Pt1 Si2 (Fm$\bar{3}$m, cubic); r2SCAN; magnetic moment per atom: 0.0 Bohr magnetons per atom
Cl2 O1 Pd2 (I4$_{1}$/amd, tetragonal); r2SCAN+rVV10; atomic volume: 20 Å3/atom
Cd1 O6 Pb2 W1 (R3, rhombohedral); HSE06; calculated minimum vertical gap between the valence and conduction bands: 3.78 eV; density: 9.36 g/cm^3; energy relative to competing phases: 31 meV per atom
C1 Mo2 Os7 (P$\bar{6}$m2, hexagonal); r2SCAN; formation energy from the elements: 0.0 eV atom⁻¹